Simulation summary

Calculations on C_O in monoclinic O2Zr (charge +1, spin 1/2, on the O site with 3 Zr at a mean 2.09 Å, about C1 symmetry, nucleus: Zr with 6 O at 2.08 to 2.26 Å and 1 C at 2.29 Å, 2.29 Å from the atom with the most spin) with PBEsol on HSE06 geometries (remark: this charge is never the stable one; the isotropic part lacks core polarization) yield an axial hyperfine parameter b of ⁹¹Zr (defined by A∥ = a + 2b) of -2.01 MHz.

With PBEsol on HSE06 geometries, we obtain for O_i in HfO4Zr (Pc) (polar orthorhombic phase, Hf and Zr in alternate (001) planes, charge -1, spin 1/2, about C1 symmetry, nucleus: Zr with 8 O at 2.07 to 2.51 Å, 2.11 Å from the atom with the most spin) (remark: this charge is never the stable one; the isotropic part lacks core polarization) an axial hyperfine parameter b of ⁹¹Zr (defined by A∥ = a + 2b) of -0.96 MHz.